Computed values

With r2SCAN, we obtain for the vacancy-Si pair (V_Hf–Si_Hf) in ordered Hf0.5Zr0.5O2 in Pc (ordered alloy structure) (remark: the host may rearrange around Si_Hf–v_Hf(-1)) a metastable E(−/2−) - E_VBM of 1.06 eV.

With r2SCAN, we obtain for a (010) slab of iridium tetrafluoride (IrF4) in Fdd2 (half a layer of F termination above half a layer of F and Ir) a μ_loc (topmost Ir atoms) of 0.66 Bohr magnetons.

Calculations on the K vacancy in As2InK2Li in Cmce (8e site (0.25, 0.18, 0.25)) with HSE06 yield an acceptor ionization energy (0/−) of 0.07 eV and an E_CBM - E(0/−) of 1.35 eV.

With r2SCAN with HSE06 band edges, we obtain for interstitial H in MgSO4·H2O in C2/c (in the growth that favours it most) a defect formation energy at mid-gap of 2.10 eV.